Simulation summary

Q: What does HSE06 give for Bi2Se3 in P31c (remark: doubtful)?
A: The hole mass (harmonic mean over directions) is 0.491 m_e.
In experiments on Bi2Se3 (R-3m), the hole mass is 0.25 m_e (cyclotron mass, B perpendicular to c).

Task: estimate the PBEsol result for the potassium palladium selenide K2PdSe2 in Cmc2_1 (constrained to the K2PdS2 lattice).
Answer: hole mass (harmonic mean over directions) 2.159 m_e and median energy of the optical transitions 3.939 eV

Q: What does PBEsol give for InScB2O6 in R-3?
A: The hole mass (harmonic mean over directions) is 1.508 m_e.

Q: What does PBEsol give for the gallium titanium oxide Ga4TiO8 in C2/m (external pressure of 2 GPa)?
A: The hole mass (harmonic mean over directions) is 3.074 m_e.

Task: estimate the LDA result for C6Al2Cl10N2S4 in P-1 (uniaxial strain ∥ [001]: +2%) (remark: doubtful).
Answer: hole mass (harmonic mean over directions) 2.647 m_e

Task: estimate the r2SCAN result for AgK5O2Te in P4/mmm.
Answer: hole mass (harmonic mean over directions) 2.001 m_e, shear modulus (Hill average) 11.58 GPa, Young's modulus (Hill average) 30.03 GPa, elastic constant C11 44.86 GPa and elastic constant C12 9.07 GPa

Q: What does r2SCAN+D3(BJ) give for Y2GeBr2 in P-3m1?
A: The hole mass (harmonic mean over directions) is 0.568 m_e.

Task: estimate the PBEsol result for the rubidium magnesium antimonide RbMg4Sb3 in P4/mmm (uniaxial strain ∥ [001]: -0.5%).
Answer: hole mass (harmonic mean over directions) 0.515 m_e, energy relative to the unstrained cell 0.074 meV/atom and uniaxial stress, positive in tension -0.156 GPa

Q: What does rev-vdW-DF2 give for SeO2 in P2_12_12_1?
A: The hole mass (harmonic mean over directions) is 4.107 m_e.

Task: estimate the r2SCAN+D3(BJ)-ATM result for C4H12F4O2Se2Sn2 in P-1.
Answer: hole mass (harmonic mean over directions) 2.330 m_e

Q: What does PBEsol give for the potassium sodium oxide K7NaO4 in Imm2 (remark: doubtful)?
A: The hole mass (harmonic mean over directions) is 4.501 m_e.

Q: What does rev-vdW-DF2 give for the ruthenium oxide RuO4 in C2/c (-1% equibiaxial strain in (100)) (remark: doubtful)?
A: The hole mass (harmonic mean over directions) is 2.692 m_e.